First-principles data

tetragonal Ge3Si (space group P-4m2), -1.5% uniaxial deformation along [001]; GFN1-xTB (tight binding); E_strain 1.186 meV per atom; uniaxial stress (tension positive) -1.035 GPa
tetragonal SiS2 (space group I-42d), biaxially strained by +0.8% in the (110) plane; PET-OMAD-S+D3(BJ) (machine-learned potential); E_strain 0.559 meV per atom; mean biaxial stress (tension positive) 0.549 GPa
MgAs2 (space group I4122), +5.4% shear strain between [110] and [001]; rSCAN; E_strain 5.863 meV per atom; τ_shear 1.428 GPa
tetragonal Mg2AgGaTe4 (space group I-42m), +3% uniaxial deformation along [001]; LDA; E_strain 2.378 meV per atom; uniaxial stress (tension positive) 0.875 GPa
monoclinic Sn5S2Te3 (space group Cm), (001)-plane biaxial strain: +2%, cell clamped out of plane; SevenNet-0 (machine-learned potential) (remark: doubtful: it relaxed to a cell whose proportions differ from the given one's by over 8%); E_strain 1.149 meV per atom; mean biaxial stress (tension positive) 1.428 GPa
rhombohedral BaBiO3 (space group R-3), biaxially strained by +0.75% in the (11-20) plane; LDA (remark: doubtful: the cells may differ in a second way, such as a distortion that only some of them made, so their differences needn't come from the stated change); E_strain -3.441 meV per atom
tetragonal LaLuCu2O2Se2 (space group P4mm), -2.4% uniaxial deformation along [100]; r²SCAN+D4; E_strain 4.575 meV per atom; uniaxial stress (tension positive) -3.638 GPa
monoclinic SrCa4CdSe6 (space group C2/m), biaxially strained by -2.4% in the (010) plane; PBEsol; E_strain 9.685 meV per atom; mean biaxial stress (tension positive) -2.607 GPa
monoclinic Ta2O5 (space group C2/m), biaxially strained by -1% in the (100) plane; r²SCAN+D3(BJ)-ATM+SOC; E_strain 1.758 meV per atom; mean biaxial stress (tension positive) -1.676 GPa
wurtzite CdTe (space group P63mc), biaxially strained by +1% in the (11-20) plane; PBEsol; E_strain 1.326 meV per atom; mean biaxial stress (tension positive) 0.625 GPa
orthorhombic InGa2AlAs4 (space group Amm2), -3% uniaxial deformation along [100]; PET-OMat-S (machine-learned potential); E_strain 6.561 meV per atom; uniaxial stress (tension positive) -2.828 GPa
triclinic ZnGa2STe2Se (space group P1), biaxially strained by -0.8% in the (100) plane; PET-MAD-S 1.6 (machine-learned potential); E_strain 0.843 meV per atom; mean biaxial stress (tension positive) -0.628 GPa
trigonal Mg2ZrN2 (space group P-3m1), -3% uniaxial deformation along [0001]; PET-OMat-S (machine-learned potential); E_strain 6.329 meV per atom; uniaxial stress (tension positive) -4.936 GPa
tetragonal Pb4SeTe3 (space group P4/mmm), (110)-plane biaxial strain: +3%, cell clamped out of plane; PBEsol; E_strain 21.33 meV per atom; mean biaxial stress (tension positive) 3.227 GPa
Ga4PSb3 (space group Cm), -2.4% biaxial strain in the (001) plane; HSE06; E_strain 11.78 meV per atom; mean biaxial stress (tension positive) -3.046 GPa
t-Se, biaxially strained by +0.8% in the (11-20) plane; r²SCAN+D3(BJ); E_strain 0.580 meV per atom; mean biaxial stress (tension positive) 0.445 GPa